At the DD-RSH-CAM level, an oxygen vacancy in Ba$_{2}$Ca(BO$_{3}$)$_{2}$ in C2/m (8j site at (0.02, 0.28, 0.27)) shows a transition level above valence band (-1/-2) of 7.60 eV and a transition level below conduction band (-1/-2) of 0.21 eV. At the PBE0 level, scandium on the magnesium site adjacent to boron on the magnesium site in magnesia (remark: B_Mg–Sc_Mg(-2) has rearranged away from the named sites) shows a transition level above valence band (-1/-2) of 6.69 eV. At the DD-RSH-CAM level, titanium on the niobium site in CNAS (Ca$_{3}$Al$_{3}$NbSi$_{2}$O$_{14}$) (remark: further charges may be stable) shows a transition level above valence band (0/-1) of 2.71 eV and a transition level below conduction band (0/-1) of 4.97 eV. According to HSE, bismuth on the lead site in NaPbB$_{5}$O$_{9}$ in P2$_{1}$/c has a transition level above valence band (+1/0) of 3.93 eV, a transition level below conduction band (+1/0) of 2.01 eV, a transition level above valence band (0/-1) of 4.73 eV and a transition level below conduction band (0/-1) of 1.21 eV. At the HSE level, thulium on the potassium site in potassium germanyl phosphate in Pna2$_{1}$ (Wyckoff site 4a, x = 0.12, y = 0.78, z = 0.25) (remark: further charges may be stable; 4f levels left out) shows a transition level above valence band (+2/0) of 3.90 eV and a transition level below conduction band (+2/0) of 1.74 eV. At the r2SCAN with HSE06 band edges level, a copper vacancy in YCuSe$_{2}$ in C2/m shows a transition level above valence band (0/-1) of 0.04 eV and a transition level below conduction band (0/-1) of 1.93 eV. At the r2SCAN with HSE06 band edges level, a boron antisite on the silicon site in LaSiBO$_{5}$ in P3$_{1}$ shows a transition level above valence band (+1/0) of 0.97 eV, a transition level below conduction band (+1/0) of 6.21 eV, a transition level above valence band (0/-1) of 1.53 eV and a transition level below conduction band (0/-1) of 5.65 eV. According to HSE, the rhodium self-interstitial in ScRhF$_{6}$ in R$\bar{3}$ has a transition level above valence band (0/-1) of 4.27 eV and a transition level below conduction band (0/-1) of 0.05 eV. At the HSE level, P vacancy in Li4P2S6 in P-3m1 (site 2d at 1/3 2/3 0.82) (remark: further charges may be stable) shows a transition level above valence band (+1/-1) of 2.20 eV and a transition level below conduction band (+1/-1) of 1.52 eV. At the HSE level, magnesium on the gallium site adjacent to arsenic on the nitrogen site in gallium(III) nitride (remark: As_N–Mg_Ga(+3) has rearranged away from the named sites; As_N–Mg_Ga can rearrange into a lower defect) shows a transition level above valence band (+3/0) of 0.43 eV and a transition level below conduction band (+3/0) of 2.76 eV. At the HSE level, an indium vacancy in orthorhombic indium vanadate shows a transition level above valence band (-1/-3) of 1.89 eV and a transition level below conduction band (-1/-3) of 2.82 eV. According to HSE, W on Sb's site in Sr2YSbO6 in P21/c has a transition level above valence band (+1/0) of 3.99 eV, a transition level below conduction band (+1/0) of 1.78 eV, a transition level above valence band (0/-1) of 4.59 eV and a transition level below conduction band (0/-1) of 1.18 eV. At the r2SCAN+rVV10 with HSE06 band edges level, silicon on the aluminum site in Ga$_{4}$AlSb$_{5}$ in R3m shows a transition level above valence band (+1/0) of 0.96 eV and a transition level below conduction band (+1/0) of 0.00 eV. At the HSE level, iodine on the tellurium site in cinnabar-type mercuric telluride shows a transition level above valence band (+1/0) of 0.95 eV and a transition level below conduction band (+1/0) of 0.00 eV. At the HSE level, a selenium vacancy in K$_{4}$GeSe$_{4}$ in P$\bar{4}$3n (lattice site 24i, frac. coords [0.1, 0.35, 0.61]) (remark: further charges may be stable) shows a transition level above valence band (+2/+1) of 0.72 eV, a transition level below conduction band (+2/+1) of 2.51 eV, a transition level above valence band (+1/0) of 1.21 eV and a transition level below conduction band (+1/0) of 2.02 eV. According to DD-RSH-CAM, chlorine on the oxygen site in C$_{4}$H$_{12}$CaO$_{10}$ in P$\bar{1}$ (lattice site 2i, frac. coords [0.3, 0.14, 0.4]) has a transition level above valence band (+1/-1) of 5.36 eV and a transition level below conduction band (+1/-1) of 3.91 eV.